Formula; System; Method; Remark; Segregation energy referenced to dopants in the middle of the film (negative when segregation is favored) [eV per Gd]
a free-standing (-111) film of 6 cation layers cut from monoclinic (P21/c) ZrO2; with 2 H2O taken up on each face, doped with 2 Gd for Zr and 1 O vacancy per 44 Å² cell, dopants in the second cation layer; one-shot HSE06 on r2SCAN+rVV10 orbitals and geometries; the same calculation in r2SCAN+rVV10 missed its lab check; -0.252
antipolar Pbca HfO2 (001) slab in vacuum (6 cation layers); Miller indices based on a 10.0 × 5.2 × 5.0 Å unit cell, unpassivated, 2 Gd_Hf + 1 V_O per 52 Å² cell, Gd in the surface cation layer; r2SCAN on r2SCAN+rVV10 geometries; "the same calculation in r2SCAN+rVV10 missed its lab check; includes a rearrangement of a face with the dopants in the middle"; -0.694